Calculated properties

Within DFT (r2SCAN), nitrogen interstitial close to the amorphous Al2O3/amorphous InGaZnO4 interface (1.1 Å into the amorphous InGaZnO4 from interface 1, bonded to 1 Ga + 2 O at charge +3, bonded to 1 Al + 1 Ga + 1 O + 1 Zn at charge -1) (remark: one site in one model; the glass itself may hold the carrier; a lower electronic state wasn't relaxed; the same calculation in HSE06 missed its lab check) is found to have a (+1/0) charge transition level above the a-InGaZnO4 VBM of 1.42 eV. Al on Ga's site with added F near the interface of amorphous SiO2 on amorphous InGaZnO4 (model 2) (6.4 Å into the amorphous InGaZnO4 from interface 1) was studied in TASK (remark: one site in one model; the glass itself may hold the carrier; the passivant doesn't stay bonded at the defect; includes a wider rearrangement of the stack; involves a charge at which the stack's own anions bond to each other; the same calculation in HSE06 missed its lab check), where its (+2/-1) charge transition level above the a-InGaZnO4 VBM equals 0.29 eV.